Computed values

lead germanide PbGe (F-43m, No. 216)
functional: AM05
density of states within about 0.4 eV of the Fermi energy: 0.174 states/eV per atom

Ga₂AsBi (R3m, No. 160)
functional: DFT-r2SCAN
density of states within about 0.4 eV of the Fermi energy: 0.070 states/eV per atom

GaAl7As8 (C2/m), neutral Al interstitial, 32-atom cell
functional: DFT-PBE
density of states within about 0.4 eV of the Fermi energy: 0.208 states/eV per atom

zirconium silver germanide Zr₃Ag₄Ge₂ (P31m, No. 157)
functional: DFT-PBE
density of states within about 0.4 eV of the Fermi energy: 0.484 states/eV per atom

rhenium molybdenum oxide Re₃MoO₁₂ (P4/mmm, No. 123)
functional: AM05
density of states within about 0.4 eV of the Fermi energy: 0.199 states/eV per atom

Ag-Au-In-Sn compound Ag₇Au₅In₂Sn₂ (I-42m, No. 121)
functional: DFT (LDA)
density of states within about 0.4 eV of the Fermi energy: 0.305 states/eV per atom

Ag-Cu-In compound AgCuIn₄ (I422, No. 97), Pt_Ag, 1 in 4
functional: DFT-PBE
density of states within about 0.4 eV of the Fermi energy: 0.399 states/eV per atom

PbSi₃C₃Sn, neutral Si_C (site 2 of 3) in a sheet, 32-atom cell
functional: DFT-PBEsol
remark: doubtful
density of states within about 0.4 eV of the Fermi energy: 0.177 states/eV per atom

In2PSb (R3m), Pb substituting for In (next to 1 P and 3 Sb), 1 in 14
functional: DFT-PBE
remark: doubtful
density of states within about 0.4 eV of the Fermi energy: 0.136 states/eV per atom

Ru-Fe-Pd-Ni compound Ru₂Fe₂PdNi₃ (P4mm, No. 99)
functional: DFT-PBE
density of states within about 0.4 eV of the Fermi energy: 1.255 states/eV per atom
spin polarisation in the vicinity of the Fermi level: -20.32 %
largest on-site spin moment: 2.871 μB

ordered Zr₀.₅Ti₀.₅Si₂ (F222, No. 22), Hf_Zr, 1 in 6
functional: DFT-PBEsol
density of states within about 0.4 eV of the Fermi energy: 0.360 states/eV per atom

CsCl-type RuAl, Au_Ru, 1 in 16
functional: LAK
remark: doubtful
density of states within about 0.4 eV of the Fermi energy: 0.588 states/eV per atom